* (001) Pt2Mo-type VNi2 surface [Immm], slab thickness = 7.5 Å: PET-OMat-S (machine-learned potential) surface energy σ 2.52 J m-2
* (100) In3P2Sb surface [I-4m2], slab thickness = 8.8 Å: PET-OMAD-S+D3(BJ) (machine-learned potential) surface energy σ 0.79 J m-2
* NiSb2 [Pnnm], (010) surface, 6.3 Å film: DFT (LDA) surface energy σ 1.16 J m-2
* (10-10) ScAlN2 surface [R-3m], slab thickness = 5.3 Å: DFT-PBE (remark: doubtful: it includes the strain energy of another functional's geometry) surface energy σ 2.39 J m-2
* (10-10) MgZn2-type BaMg2 surface, slab thickness = 11.2 Å: PET-MAD-S 1.6 (machine-learned potential) surface energy σ 0.47 J m-2
* (100) GaAl2As3 surface [I-4m2], slab thickness = 6.1 Å: revPBE (remark: doubtful: it includes the strain energy of another functional's geometry) surface energy σ 0.66 J m-2
* (10-10) CrPtTe4 surface [P-3m1], slab thickness = 6.9 Å: PET-OMat-S (machine-learned potential) surface energy σ 0.46 J m-2
* sinoite (disilicon dinitride oxide), (110) slab, slab thickness = 9.4 Å: PBE+D3(BJ) (remark: doubtful: it includes the strain energy of another functional's geometry) surface energy σ 2.04 J m-2
* (100) MgIn3 surface [I4/mmm], slab thickness = 11.5 Å: PBE+D3(BJ) (remark: doubtful: it includes the strain energy of another functional's geometry) surface energy σ 0.70 J m-2
* Ga2AsSb [R3m], (11-20) surface, 8.3 Å film: DFT-r2SCAN (remark: doubtful: it includes the strain energy of another functional's geometry) surface energy σ 0.55 J m-2
* (0001) C40 niobium disilicide surface, slab thickness = 8.8 Å: DFT-PBEsol surface energy σ 2.50 J m-2
* (110) MnFe surface [P4/mmm], slab thickness = 6.9 Å: DFT (LDA) (remark: doubtful) surface energy σ 4.17 J m-2
* (010) PtAuSn8 surface [C222], slab thickness = 5.9 Å: DFT-r2SCAN surface energy σ 0.34 J m-2
* (110) zinc-blende indium mononitride surface, slab thickness = 3.6 Å: revTPSS (remark: doubtful: it includes the strain energy of another functional's geometry) surface energy σ 1.14 J m-2
* (100) WMo5 surface [C2/m], slab thickness = 3.8 Å: rev-vdW-DF2 (remark: doubtful: it includes the strain energy of another functional's geometry) surface energy σ 3.32 J m-2
* (100) NbTa surface [Cmmm], slab thickness = 8.2 Å: PET-OMAD-S (machine-learned potential) surface energy σ 2.56 J m-2
* (100) CoNiSi4 surface [C2/m], slab thickness = 6.2 Å: DFT-PBE (remark: doubtful: it includes the strain energy of another functional's geometry) surface energy σ 1.25 J m-2
* (11-20) ZrWN2 surface [P-6m2], slab thickness = 5.5 Å: DFT-PBEsol surface energy σ 0.98 J m-2
* TaNbN2 [P-6m2], (11-20) surface, 4.4 Å film: DFT-r2SCAN (remark: doubtful: it includes the strain energy of another functional's geometry) surface energy σ 3.35 J m-2
* (110) B2 CoFe surface [Pm-3m], slab thickness = 8.0 Å: DFT-PBEsol (remark: doubtful: it includes the strain energy of another functional's geometry) surface energy σ 3.20 J m-2
* (110) chalcopyrite copper aluminium disulphide surface, slab thickness = 7.5 Å: DFT-PBE surface energy σ 0.50 J m-2
* (110) Fe2CoNi surface [P4/mmm], slab thickness = 6.8 Å: vdW-DF-C09 (remark: doubtful: it includes the strain energy of another functional's geometry) surface energy σ 3.27 J m-2
* (010) VGeO4 surface [Cmmm], slab thickness = 6.4 Å: DFT-PBEsol surface energy σ 0.53 J m-2
* (11-20) Al3PAs2 surface [P3m1], slab thickness = 6.0 Å: PET-OMat-S (machine-learned potential) surface energy σ 0.79 J m-2
* TiSb2 (titanium diantimonide) [I4/mcm], (101) slab, slab thickness = 10.8 Å: DFT (LDA) (remark: doubtful: it includes the strain energy of another functional's geometry) surface energy σ 1.18 J m-2
* IrTe2 (iridium ditelluride) [Pa-3], (001) slab, slab thickness = 6.5 Å: vdW-DF-cx (remark: doubtful: it includes the strain energy of another functional's geometry) surface energy σ 0.90 J m-2
* (010) β-gallium sesquiselenide surface [Cc], slab thickness = 17.5 Å: LAK (remark: doubtful: it includes the strain energy of another functional's geometry) surface energy σ 0.40 J m-2
* Nb2CN [R-3m], (10-10) surface, 3.6 Å film: DFT-r2SCAN (remark: doubtful: it includes the strain energy of another functional's geometry) surface energy σ 2.42 J m-2
* (010) MoMn surface [Cmmm], slab thickness = 12.7 Å: PET-OMat-S (machine-learned potential) surface energy σ 2.56 J m-2
* (110) CuAu-type LiBi surface, slab thickness = 4.7 Å: CHGNet 0.3.0 (machine-learned potential) surface energy σ 0.08 J m-2
* AlSb (aluminium antimonide) [F-43m], (110) slab, slab thickness = 6.6 Å: PW91 (remark: doubtful: it includes the strain energy of another functional's geometry) surface energy σ 0.62 J m-2
* (10-10) hcp elemental ruthenium surface [P6_3/mmc], slab thickness = 18.6 Å: DFT-r2SCAN (remark: doubtful: it includes the strain energy of another functional's geometry) surface energy σ 3.19 J m-2